Calculated properties

formula	symmetry	system	theory	remark	result
amorphous SiO₂ (OH/Si = 1/6, modeled as Si₃₆O₇₅H₆)	-	one NH3 molecule, at the bottleneck of one simulation cell, within a ring of 10 Si and 10 O, centered 2.21 Å from the nearest atom of the unperturbed glass, shortest contact H···O 2.02 Å	transition-state theory on r2SCAN+rVV10	not checked against measurements; the glass is a bond-switching model; a lower path may be missing; uncertain by an order of magnitude or more; a real film may be far more permeable	log10 of the permeability in mol/(m s Pa) (that cell's, dilute gas, 200 °C) -20.2; log10 of the permeability in mol/(m s Pa) (that cell's, dilute gas, 400 °C) -18.8
isolated slab with 8 metal-atom layers built from bulk ferroelectric Pca21 ZrO₂ in the (110) orientation	-	bare slab, polar direction along c	r2SCAN+rVV10	not checked against measurements	mean bond length in cation layer 1 (counted from the surface, mean of both faces) 2.075 Å; mean bond length in cation layer 2 (counted from the surface, mean of both faces) 2.143 Å; mean bond length in cation layer 3 (counted from the surface, mean of both faces) 2.144 Å; mean bond length in cation layer 4 (counted from the surface, mean of both faces) 2.148 Å
the aqueous oxidation of the Si-Sn bond of SiH3-SnH3 (a cluster model of SiGeSn) by HO2⁻	-	3 further explicit waters, etchant at 1 mol/L, multistep oxidation	LC-ωPBE-D3(BJ)/SMD//B3LYP-D4	this method missed its lab check; the change with temperature is unreliable	log10 of the Eyring rate per bond in s⁻¹ (80 °C, 1 mol/L of etchant) 1.8
a-InGaZnO₄	-	24 Zn atoms, defect-free quenched configuration #2	r2SCAN with semicore states	such values missed their lab check; a learned potential made the glass	mean size of the quadrupole coupling C_Q of ⁶⁷Zn (over all) 24.4 MHz; mean size of the quadrupole coupling C_Q of ⁶⁷Zn (over the 21 bonded to 4 O) 25.8 MHz
formation of acac* and Si(CH₃)₂* from Si(CH₃)₂(OC(CH₃)(CHC(CH₃)(O)))* on the (0001) surface of ruthenium	-	acac: acetylacetonate	r2SCAN+rVV10//rev-vdW-DF2	the same calculation in rev-vdW-DF2 missed its lab check	activation barrier from the adsorbed reactant 0.49 eV
N(CH₃)₂/MoSi₂(101̄1) (hexagonal phase, Si termination)	-	-	r2SCAN+rVV10//rev-vdW-DF2	the same calculation in rev-vdW-DF2 missed its lab check	formation energy (against CH4(g), NH3(g) and H2(g)) 0.92 eV
SiMe3(OH) adsorbed on Si(100)-(2×1), with one H on each dimer atom	-	undissociated, 0.85 molecules/nm²	r2SCAN+rVV10	not checked against measurements	adsorption energy (negative if bound) -0.37 eV
β-Si3N4	P63/m	Al on Si's site next to interstitial O, in its lowest form at each charge	DFT-HSE06	the supercell may bias an open shell's anisotropy; not checked against measurements	lowest principal value of the elastic dipole (positive if it expands the crystal) (charge 0) 9.2 eV; middle principal value of the elastic dipole (positive if it expands the crystal) (charge 0) 10.5 eV; highest principal value of the elastic dipole (positive if it expands the crystal) (charge 0) 13.9 eV
SiH₃ on Mo(110) with 8.0 preadsorbed O atoms per nm²	-	A = 1.12 nm²	rev-vdW-DF2	the layer rearranges into a higher form than its reference, and a lower one may exist; an adsorbed state may be short-lived	net Bader charge on the adsorbate -0.40 e; work function change on adsorption 0.03 eV; highest harmonic wavenumber of the adsorbate 2152 cm-1
an O vacancy in amorphous In-Ga-Zn oxide (In:Ga:Zn = 1:2:1)	-	171-atom sample no. 5	HSE06 (relaxed in HSE06) + transition-state theory with r2SCAN prefactors	a learned potential made the glass; not checked against measurements; corrected for the glass's own relaxation	log10 of the defect's diffusivity in cm²/s (at 100 °C, Fermi level at the conduction band minimum, with trapping at charge 0) -30.2; log10 of the defect's diffusivity in cm²/s (at 200 °C, Fermi level at the conduction band minimum, with trapping at charge 0) -23.9; log10 of the defect's diffusivity in cm²/s (at 300 °C, Fermi level at the conduction band minimum, with trapping at charge 0) -19.8; log10 of the defect's diffusivity in cm²/s (at 400 °C, Fermi level at the conduction band minimum, with trapping at charge 0) -16.9
SiO₂(101) (α-cristobalite, 4.9 single silanols/nm²)	-	gain peak (mostly the O-H stretch of hydrogen-bonded OH bonded to Si; the highest in wavenumber of 3 such) in the infrared difference spectrum (after less before, reacting groups only, field normal to the surface, 20 cm-1 line width) of the step O-H* + Si(nPr)(OMe)3 → O-Si(nPr)(OMe)2* + MeOH, simulation cell of 1.6 nm²	r2SCAN+rVV10	not checked against measurements; the product may have lower forms	infrared intensity gained (per cell, as that of one line of the same height) 11 km/mol
otherwise clean Si(001)-2×1, with one Sb atom in the nearest like top site that isn't bonded to the site	-	reaction H* + H* → H2(g) (recombinative desorption) at the two atoms of one dimer (Si-H and Si-H), 2.36 nm² cell	RPBE//r2SCAN+rVV10	r2SCAN+rVV10 missed its lab check on barriers	activation barrier 2.43 eV; reverse barrier (from the adsorbed products) 0.68 eV
Co at the coincidence-lattice interface between Cu(111) and Si-terminated 3C-SiC(111)	-	interfacial solute density of one atom per 0.72 nm², 13:9 surface cells in coincidence at 13.9°, SiC side strained by -1.4% and -1.4%	RPBE	the same calculation in r2SCAN missed its lab check; an idealized interface, with no sites tried inside the SiC; the conductor would break within itself first; includes a transfer of charge that parted faces wouldn't have	Rice-Wang change in the work of separation per solute atom (negative if embrittling) (solute on the SiC fracture surface) -0.02 eV
monoclinic hafnium oxide	-	substitutional La on the Hf site next to the H interstitial, total magnetic moment 1 μB for q = -1 and 0 μB for q = -2, metastable configuration at q = -1	DFT-r2SCAN	one charge is never the lowest (negative U); the host also self-traps holes; such barriers missed their lab check, and real ones can be far lower	Marcus capture barrier (hole capture at charge -2) 0.00 eV
pair of neutral B and Pd atoms in vacuum	-	energies in the center-of-mass system, collision at zero impact parameter, lowest state found	scalar-relativistic LDA	not checked against measurements	distance of closest approach (at 1 eV) 1.284 Å; distance of closest approach (at 3 eV) 1.239 Å; distance of closest approach (at 10 eV) 1.132 Å; distance of closest approach (at 30 eV) 0.980 Å; distance of closest approach (at 100 eV) 0.782 Å; distance of closest approach (at 300 eV) 0.586 Å
gas-phase reaction Sn(NEt2)2 → SnH(NEt2) + EtN=CHMe	-	-	r2SCAN-D4//PBE0-D3(BJ)	not checked against measurements	reaction enthalpy at 298 K 104.6 kJ/mol